cavoite (CaV$_{3}$O$_{7}$) by r2SCAN+U -> bulk modulus B 59 GPa
tetragonal Sc$_{2}$MgSn$_{2}$ (space group P4/mbm) by r2SCAN -> bulk resistivity times mean free path along the axis where the product is largest 33.8 ×10⁻¹⁶ Ω m²
KNa(SH)2 (space group C2/m) by r2SCAN+rVV10 -> valence-band separation E$_{v1}$ − E$_{v2}$ 0.07 eV
orthorhombic RhCu$_{3}$ (space group Cmmm) by r2SCAN -> formation energy per atom 0.0 eV per atom
orthorhombic WMo$_{2}$Cr$_{3}$ (space group Cmmm) by r2SCAN -> magnetic moment per atom 0.1 μ_B/atom
orthorhombic CaMgPtIn (space group Cmc2$_{1}$) by r2SCAN -> real permittivity ε′ at 633 nm -8.2, optical dielectric constant (imaginary part, 633 nm) 12
tetragonal K$_{3}$CuO$_{2}$ (space group P4$_{1}$2$_{1}$2) by r2SCAN -> electron density-of-states effective mass 0.68 mₑ, effective density of states for electrons at T = 300 K 1.4e+19 cm⁻³, gap to the next-higher conduction band 0.30 eV, DOS effective mass m*$_{DOS}$ (holes) 30 mₑ, N$_{v}$ at 300 K 4.1e+21 cm⁻³, valence-band separation E$_{v1}$ − E$_{v2}$ 0.00 eV
monoclinic RaCm$_{2}$F$_{8}$ (space group C2/m) by r2SCAN shifted to the HSE06 gap -> long-wavelength index of refraction 1.59, electronic contribution to the dielectric constant 2.54, 589 nm refractive index 1.60, optical birefringence (λ → ∞) 0.016, double refraction for 589 nm light 0.017, Abbe number 95